PBEsol ΔSCF on r2SCAN+rVV10 geometries run on bare TiN (100) substrate, surface Ti atom (bonded to 5 N, and to O of the adsorbate; 0.1 Å below the adsorbate-free surface's top heavy atom; one of 2 alike) beside intact adsorbed MeSO3H, adsorbate coverage of 0.86 per nm² (remark: its lab check passed, but had no case like this; its calibration, in a metal, may not carry over; at best metastable, as a reacted form is lower) finished: Ti 2p3/2 binding energy (referenced to the Fermi level, calibrated to one measured line) = 454.80 eV
PBEsol ΔSCF on r2SCAN+rVV10 geometries run on pristine C54 TiSi2(001), surface Ti atom (bonded to 7 Si, and to O of the adsorbate; level with the adsorbate-free surface's top heavy atom) beside reacted O3 (split into 3 × O (on Si and Ti)), adsorbate coverage of 0.64 per nm² (remark: its lab check passed, but had no case like this; the thin slab distorts; the surface is metastable, as it has a lower form; its calibration, in a metal, may not carry over; other products may be lower) finished: Ti 2p3/2 binding energy (referenced to the Fermi level, calibrated to one measured line) = 454.21 eV